Computed values

[DFT-r2SCAN] Rh₃NdC (Pm3̄m), biaxially strained by +1.5% in the (001) plane, cell otherwise fixed (remark: 4f levels left out): calculated band gap Eg = 0.00 eV
[GW (G0W0 from PBE)] WS₂ (P6₃/mmc), biaxially strained by +3% in the (0001) plane, cell otherwise fixed: calculated band gap Eg = 1.15 eV [lab value: unstrained WS2 (P63/mmc): band gap = 1.3 eV (approximate)]